DFT results

- clean W(110) surface, Mo(CO)6 adsorbed on a full inhibitor layer of bis(dimethylamino)dimethylsilane (bound by SiMe2(NMe2)2 → SiC4H12N* + C2H6N*; 1.3 per nm²), less one molecule per cell,, supercell area of 1.48 nm²: r2SCAN+rVV10 (remark: the adsorbed molecule has taken so much charge that it has all but reacted) minimum C(molecule)–W(surface) distance 2.06 Å, height of the precursor's Mo relative to the undisturbed layer's topmost non-H atom -1.0 Å, sum of the Bader net atomic charges over the adsorbed molecule -3.35 e